Simulation summary

According to PBEsol, a neutral Al-on-Sc antisite in ScAl2P3 (space group P-6m2) (24-atom cell) has a density of states within about 0.4 eV of the Fermi level of 0.272 states/eV per atom.
Experimentally, Si0.5Ge0.5 (alloy, amorphous) has an optical gap of 1.43 eV (film, hydrogenated a-Si,Ge:H, about 50 at.% Ge, magnetron sputtered, Tauc plot). At the HSE06@PBE level, the (001) surface of SiGe (space group C2/m) (20.1 Å film, hydrogen-capped) (remark: doubtful: the cell's symmetry or starting geometry may have kept it from a lower structure) shows a theoretical band gap of 1.3 eV.
At the r2SCAN+rVV10 level, the (11-20) surface of Hg2Zn3Se3Te2 (space group R3m) (6.3 Å film) (remark: doubtful: it includes the strain energy of another functional's geometry) shows a surface energy of 0.4 J/m2.
According to HSE06, the (110) surface plane of Ru3PtGeSi3 (space group #99) (thickness t = 6.3 Å) has a theoretical band gap of 0.0 eV.
According to PBEsol, ZrPdHg2 (space group P4/mmm) has a bulk modulus of 125 GPa.
According to SevenNet-0 (machine-learned potential), Na substituting for Nb in A15 Nb3Ge (space group Pm-3n) (1 in 24) has a substitution energy of 2.1 eV.
At the SOGGA level, the (0001) surface plane of Mg3YCu3 (space group #176) (thickness t = 4.4 Å) shows a density of states within about 0.2 eV of the Fermi level of 0.707 states/eV per atom.
At the PBEsol level, HfPtZn (space group Cmcm) shows an elastic Debye temperature of 265.1 K.
At the HISS level, Hf3GaN (space group #63) shows a density of states within about 0.2 eV of the Fermi level of 0.376 states/eV per atom.
According to MACE-MPA-0 (machine-learned potential), MgCd2Y3Au2Ag (space group #38) has a shear modulus (Hill average) of 24.38 GPa, a Young's modulus (Hill average) of 65.34 GPa, a highest zone-centre vibration of the computed cell of 226.2 cm⁻¹, an energy of mixing from Mg3Y3Au2Ag and Cd3Y3Au2Ag in the P-62m structure of -8.478 meV/atom, a Poisson's ratio (Hill average) of 0.340 and a longitudinal speed of sound in a polycrystal of 3.531 km/s.
At the HSE06 level, NaAg5As2S8 (space group Pm) shows a median energy of the optical transitions of 6.005 eV.
According to HSE06, neutral interstitial titanium in HfTiN (space group #156) (27 atoms per supercell) has a density of states within about 0.4 eV of the Fermi level of 0.318 states/eV per atom.
At the MACE-MPA-0 (machine-learned potential) level, LaIrAl2 (space group #63) shows a lowest optical phonon at the zone centre (negative if imaginary) of 65.41 cm⁻¹.
At the r2SCAN level, Zn substituting for Al in Cu2Al2S3Se (space group C2) (1 in 8) shows a substitution energy of 1.3 eV.
According to LDA, a neutral aluminum-on-magnesium antisite in MgLaGa2Al (space group #119) (25-atom cell, chemical potentials of the pure elements) (remark: doubtful: it includes the strain energy of another functional's geometry) has a defect formation energy of 0.0 eV.
At the r2SCAN level, tin replacing phosphorus in KZnP (space group #194) (1-in-8 replacement) (remark: doubtful: the moment doesn't fit the electron count, so bands are partly filled on this k-mesh) shows a net spin moment of the cell of 0.556 μB and a largest spin moment on one atom of 0.099 μB.